Calculated properties

| formula | symmetry | system | functional | remark | migration volume ΔV_m along [010] [Å³] | Vineyard attempt frequency along b [THz] |
|---|---|---|---|---|---|---|
| lutetium monosilicide (LuSi) | #63 | Lu interstitial (Lu_i) | r²SCAN | not checked against measurements; its lowest form is Lu on Si's site plus Si interstitial | -0.1 | 9.5 |